DFT results

K₈Au₄P₂BiSb in Imm2, No. 44 was studied in MACE-MPA-0 (machine-learned potential), where its speed of sound (shear waves, polycrystal) equals 1.187 km s⁻¹ and its Debye characteristic temperature from elastic data equals 124.3 K.
Ca2C3 in Pnnm was studied in DFT-PBEsol, where its speed of sound (shear waves, polycrystal) equals 2.341 km s⁻¹ and its Debye characteristic temperature from elastic data equals 309.5 K.
Within DFT-HSE06, NbVMoSi in Ama2, No. 40 is found to have a speed of sound (shear waves, polycrystal) of 3.958 km s⁻¹ and a Debye characteristic temperature from elastic data of 538.6 K.
ordered Ba₁.₅Sr₀.₅Ir₄CuSb₃ in Fmm2, No. 42 was studied in PET-OMat-S (machine-learned potential), where its speed of sound (shear waves, polycrystal) equals 1.843 km s⁻¹ and its Debye characteristic temperature from elastic data equals 219.6 K.
Mg₂Si₃O₈ in C2/m, No. 12 was studied in DFT-PBEsol, where its speed of sound (shear waves, polycrystal) equals 4.752 km s⁻¹ and its Debye characteristic temperature from elastic data equals 757.5 K.
Within PET-OMat-S (machine-learned potential), KBaMo₆Te₆ in P6̄, No. 174 is found to have a speed of sound (shear waves, polycrystal) of 1.723 km s⁻¹ and a Debye characteristic temperature from elastic data of 189.7 K.
Sn₃GeSi₉C in Cm, No. 8 was studied in PET-OMat-S (machine-learned potential), where its speed of sound (shear waves, polycrystal) equals 3.261 km s⁻¹ and its Debye characteristic temperature from elastic data equals 388.3 K.
MgIn₂SeSTe₂ in P1, No. 1 was studied in DFT-PBEsol, where its speed of sound (shear waves, polycrystal) equals 1.694 km s⁻¹ and its Debye characteristic temperature from elastic data equals 179.8 K.
Sr₂AgCuBiAs in Cm, No. 8 was studied in PET-OMat-S (machine-learned potential), where its speed of sound (shear waves, polycrystal) equals 2.001 km s⁻¹ and its Debye characteristic temperature from elastic data equals 220.6 K.
ordered ZrRhSb₀.₇₅As₀.₂₅ in P4̄3m, No. 215 was studied in PET-MAD-S 1.6 (machine-learned potential), where its speed of sound (shear waves, polycrystal) equals 2.710 km s⁻¹ and its Debye characteristic temperature from elastic data equals 330.6 K.
Within MACE-MPA-0 (machine-learned potential), La₂BiSbO₄Te₂ in Amm2, No. 38 is found to have a speed of sound (shear waves, polycrystal) of 1.458 km s⁻¹ and a Debye characteristic temperature from elastic data of 177.7 K.
BaMoW₂Se₃ in P2₁/m, No. 11 was studied in PET-MAD-S 1.6 (machine-learned potential), where its speed of sound (shear waves, polycrystal) equals 1.830 km s⁻¹ and its Debye characteristic temperature from elastic data equals 213.8 K.
ordered IrBiTe₀.₇₅S₀.₂₅ in R3, No. 146 was studied in PET-OMAD-S (machine-learned potential), where its speed of sound (shear waves, polycrystal) equals 2.231 km s⁻¹ and its Debye characteristic temperature from elastic data equals 262.8 K.
Within SevenNet-l3i5 (machine-learned potential), PdPt₇Sn in Imm2, No. 44 is found to have a speed of sound (shear waves, polycrystal) of 1.538 km s⁻¹ and a Debye characteristic temperature from elastic data of 205.1 K.
Mg4SiGeO8 in P3m1 was studied in rigid-ion Morse (force field), where its speed of sound (shear waves, polycrystal) equals 3.762 km s⁻¹ and its Debye characteristic temperature from elastic data equals 561.2 K.
Li₃AlGa₂O₆ in Cm, No. 8 was studied in MACE-MPA-0 (machine-learned potential), where its speed of sound (shear waves, polycrystal) equals 3.390 km s⁻¹ and its Debye characteristic temperature from elastic data equals 506.5 K.
V4Mn3Mo in Im-3m was studied in PET-OMat-S (machine-learned potential), where its speed of sound (shear waves, polycrystal) equals 3.598 km s⁻¹ and its Debye characteristic temperature from elastic data equals 514.6 K.
Ag3Ga2AlSeS5 in P1 was studied in PET-OMat-S+D3(BJ) (machine-learned potential), where its speed of sound (shear waves, polycrystal) equals 1.918 km s⁻¹ and its Debye characteristic temperature from elastic data equals 231.4 K.
NbFe4Pt5 in P4/mmm was studied in DFT-PBEsol, where its speed of sound (shear waves, polycrystal) equals 2.655 km s⁻¹ and its Debye characteristic temperature from elastic data equals 367.0 K.
Rb₄ZnCdPbSn in Cm, No. 8 was studied in DFT-r2SCAN, where its speed of sound (shear waves, polycrystal) equals 1.232 km s⁻¹ and its Debye characteristic temperature from elastic data equals 118.6 K.
Within PET-OMAD-S (machine-learned potential), Cd5HgS3TeSe2 in Cm is found to have a speed of sound (shear waves, polycrystal) of 1.610 km s⁻¹ and a Debye characteristic temperature from elastic data of 179.3 K.
Within DFT-PBEsol, Na4InRh3Se8 in R-3m is found to have a speed of sound (shear waves, polycrystal) of 2.195 km s⁻¹ and a Debye characteristic temperature from elastic data of 263.8 K.
Within DFT-PBEsol, HgP₂ in Pna2₁, No. 33 is found to have a speed of sound (shear waves, polycrystal) of 2.246 km s⁻¹ and a Debye characteristic temperature from elastic data of 264.0 K.
Within DFT-PBEsol, AcLaTl₂Te₄ in P2/m, No. 10 is found to have a speed of sound (shear waves, polycrystal) of 1.543 km s⁻¹ and a Debye characteristic temperature from elastic data of 153.1 K.